Computed values

r²SCAN+SOC gives Cu6Se8SnW [F-43m] a formation energy of -0.4 eV per atom.
r2SCAN meta-GGA predicts that RuTa3W2 [P4/mmm] has a formation energy of -0.3 eV per atom.
r²SCAN+SOC gives BaAgSn [P63/mmc] a formation energy of -0.5 eV per atom.
PET-OMat-S (machine-learned potential) gives KRbSb2Zn2 [P-3m1] a formation energy of -0.4 eV per atom.